## RbMgH2F (space group P4/mmm), +2.25% uniaxial strain along [110]
DFT (r2SCAN) results
remark: without LO-TO splitting
highest optical phonon frequency at Γ: 1047 cm⁻¹

## LiVSe3 (space group Cm)
hybrid DFT (HSE06) results
computed band-gap energy: 1.40 eV

## ZrTaAlC (space group P63mc)
SCAN+rVV10 results
ΔE_f: -0.68 eV/atom

## CoNi2In3 (space group P4/mmm)
PET-OMat-S (machine-learned potential) results
Voigt–Reuss–Hill shear modulus: 37.54 GPa
aggregate Young's modulus Y (VRH): 101.5 GPa
stiffness matrix element C11: 138.5 GPa
stiffness matrix element C12: 97.80 GPa
stiffness matrix element C13: 104.2 GPa
stiffness matrix element C33: 138.0 GPa

## Sc6P3TeSe2 (space group C2/m)
DFT (r2SCAN) results
V/N: 20.4 A^3/atom

## Ti2Ni3Al (space group P4/mmm)
hybrid DFT (HSE06) results
softest optical mode frequency at q = 0 (negative if unstable): -109.8 cm⁻¹

## InSiTe3 (space group P-31m), +1.6% biaxial strain in the (0001) plane
MACE-MPA-0+D3(BJ) (machine-learned potential) results
V/N: 31.4 A^3/atom

## Ag2SbTe (space group P-6m2)
r2SCAN+SOC results
mean density of states in a window of roughly ±0.2 eV centred on E_F: 0.501 states/eV per atom

## HP3-SiS2
hybrid DFT (HSE06) results
computed band-gap energy: 4.21 eV

## HfTi3Si2 (space group P-3m1)
DFT-PBEsol results
ΔE_f: -0.66 eV/atom

## Al3AsSb2 (space group P-3m1)
DFT (r2SCAN) results
V/N: 21.7 A^3/atom

## Rb2ZnCl2Br2 (space group I4/mmm)
DFT (r2SCAN) results
softest optical mode frequency at q = 0 (negative if unstable): 41.49 cm⁻¹
mean high-frequency relative permittivity: 2.964
directionally averaged long-wavelength refractive index: 1.722
double refraction (n_e − n_o): -0.005